Calculations on RuPtPdNi (Pmmm) (shear strain of +3% between the [001] and [010] directions) with LDA yield a density of states within about 0.2 eV of the Fermi energy of 1.456 states/eV per atom, a strain energy of 5.574 meV atom⁻¹ and a shear stress component of 4.560 GPa.